Fe₂CoAl₄ intermetallic [#139], indium on the aluminum site (In_Al), 1 out of 16
functional: DFT-PBEsol
remark: doubtful: the average over energy may be far from the value at the Fermi level itself, and can even change the other way
density of states within about 0.4 eV of the Fermi energy: 0.776 states/eV per atom

half-Heusler UNiSn, zinc on the nickel site (Zn_Ni), 1 out of 8
functional: DFT-PBEsol
density of states within about 0.4 eV of the Fermi energy: 2.168 states/eV per atom
DOS spin polarization near EF: 81.02 %
net spin magnetization integrated over the cell: 17.48 μB
largest on-site spin moment: 1.879 μB

Fe₅Ni₇ intermetallic [#12]
functional: PBEsol+SOC
density of states within about 0.4 eV of the Fermi energy: 1.023 states/eV per atom
largest on-site spin moment: 2.590 μB
max. abs. orbital moment on a single atom: 0.050 μB

La₃Rh₁₈Ga₂Si₁₀ (lanthanum rhodium gallium silicide) [#5], middle dopant–dopant configuration
functional: DFT-PBEsol
density of states within about 0.4 eV of the Fermi energy: 0.385 states/eV per atom
pair association energy (negative favors association): 0.007 eV

CsCl-type RhIn [#221], titanium on the rhodium site (Ti_Rh), 1 out of 16
functional: DFT (r2SCAN)
density of states within about 0.4 eV of the Fermi energy: 0.455 states/eV per atom
DOS spin polarization near EF: 13.34 %
net spin magnetization integrated over the cell: 2.623 μB
largest on-site spin moment: 1.408 μB

FeCoB₂ (iron cobalt boride) [#38]
functional: DFT (LDA)
density of states within about 0.4 eV of the Fermi energy: 0.836 states/eV per atom
DOS spin polarization near EF: -11.60 %
largest on-site spin moment: 0.613 μB

Hf₃NbC₂Si₂ [#156], neutral niobium on the hafnium site (Nb_Hf) (site 1 of 3), 32-atom supercell
functional: DFT-PBEsol
density of states within about 0.4 eV of the Fermi energy: 0.376 states/eV per atom

Ta₆MoC₇ (tantalum molybdenum carbide) [#12]
functional: DFT-PBEsol
density of states within about 0.4 eV of the Fermi energy: 0.333 states/eV per atom